- intermetallic AgZr2Al (space group P4/mmm, no. 123): PBEsol ΔHf -0.3 eV atom⁻¹
- vanadium indium fluoride (VInF3) (space group Pm-3m, no. 221): r²SCAN ΔHf -2.5 eV atom⁻¹
- Se2Cl (space group C2/m, no. 12): TM (remark: doubtful: it includes the strain energy of another functional's geometry) ΔHf -0.2 eV atom⁻¹
- Mo3S5Se (space group P3m1, no. 156): rVV10 ΔHf -0.9 eV atom⁻¹
- intermetallic CaZnGa3 (space group I-4m2, no. 119): PET-MAD-S 1.6 (machine-learned potential) ΔHf -0.4 eV atom⁻¹
- Lu6In3PN2 (space group C2/m): r2SCAN+SOC ΔHf -1.2 eV atom⁻¹
- Sc4SnN2S (space group P-6m2, no. 187): PBEsol ΔHf -1.7 eV atom⁻¹
- SrPbAlNbO6 (space group F-43m, no. 216): LAK ΔHf -2.9 eV atom⁻¹